Computed values

Task: estimate the r²SCAN result for orthorhombic MoW$_2$NbSi$_8$ [Cmmm, #65] (-1.5% biaxial strain in the (100) plane).
Answer: maximum first-shell bond length around silicon 2.637 Å and strain component in the direction normal to (100) 0.512 %

Q: What does r²SCAN give for orthorhombic VTiSi$_4$ [F222, #22] (-1% biaxial strain in the (100) plane)?
A: The maximum first-shell bond length around silicon is 2.741 Å and the strain component in the direction normal to (100) is 0.323 %.

Q: What does PBE give for B27 titanium monosilicide (-1.5% uniaxial strain along [001])?
A: The maximum first-shell bond length around silicon is 2.755 Å and the mean transverse strain ε$_{trans}$ is 0.344 %.

Task: estimate the r²SCAN result for B31 nickel monosilicide (at 3 GPa).
Answer: maximum first-shell bond length around silicon 2.632 Å and dilatation ΔV/V -1.632 %

Q: What does PBE give for monoclinic ordered CoNiGe$_{0.5}$Si$_{1.5}$ [Pm, #6] (+1.6% biaxial strain in the (001) plane)?
A: The maximum first-shell bond length around silicon is 2.734 Å and the strain component in the direction normal to (001) is -1.484 %.

Q: What does PBEsol give for monoclinic TiSc$_2$SiO$_7$ [Cm, #8] (+0.5% uniaxial strain along [100])?
A: The maximum first-shell bond length around silicon is 1.668 Å and the mean transverse strain ε$_{trans}$ is -0.189 %.

Q: What does PBEsol give for orthorhombic ordered Zr$_{0.125}$Ti$_{0.875}$Si [Pmmm, #47]?
A: The maximum first-shell bond length around silicon is 2.849 Å.

Q: What does PBEsol give for monoclinic Ni$_3$PdGe$_2$Si$_2$ [Pm, #6] (+3% uniaxial strain along [001])?
A: The maximum first-shell bond length around silicon is 2.811 Å and the mean transverse strain ε$_{trans}$ is -1.055 %.

Q: What does PBE give for orthorhombic tridymite (SiO2) [C2221] (-2.4% biaxial strain in the (001) plane)?
A: The maximum first-shell bond length around silicon is 1.627 Å and the strain component in the direction normal to (001) is 0.173 %.

Q: What does PBEsol give for orthorhombic ordered Sn$_{0.25}$Ge$_{0.25}$Si$_{0.5}$O$_2$ [Pmmm, #47] (+3% biaxial strain in the (001) plane)?
A: The maximum first-shell bond length around silicon is 1.921 Å and the strain component in the direction normal to (001) is -0.848 %.

Task: estimate the PBE result for IrPtGeSi [Pm] (+2.4% biaxial strain in the (001) plane).
Answer: maximum first-shell bond length around silicon 2.974 Å and strain component in the direction normal to (001) -2.294 %

Task: estimate the r²SCAN result for PtPd3Si4 [Pm] (+3.6% biaxial strain in the (010) plane).
Answer: maximum first-shell bond length around silicon 2.803 Å and strain component in the direction normal to (010) -5.014 %